Computed values

[SevenNet-l3i5 (machine-learned potential)] K5InO2S [No. 123]: bulk modulus = 28 GPa